Calculated properties

Compound & Space group & Method & Average ħω_LO [meV] \\
\hline
LiBaB3S6 & Cc & r2SCAN & 29 \\
CuAu-type In$_{0.5}$Ga$_{0.5}$P & - & r2SCAN & 44 \\
W$_{2}$MoTe$_{6}$ & P3m1, No. 156 & r2SCAN+rVV10 and r2SCAN & 28 \\
Ca$_{2}$ZnSbAs & P2$_{1}$/m, No. 11 & r2SCAN+rVV10 and r2SCAN & 25 \\
AgCuGa$_{2}$O$_{4}$ & P$\bar{6}$m2, No. 187 & r2SCAN & 66 \\
ordered CuBSe$_{0.5}$S$_{1.5}$ & C2, No. 5 & r2SCAN & 61 \\
CdSiAsP & I2$_{1}$2$_{1}$2$_{1}$, No. 24 & r2SCAN & 34 \\
Ba$_{2}$MoO$_{5}$ & Pna2$_{1}$, No. 33 & r2SCAN & 53 \\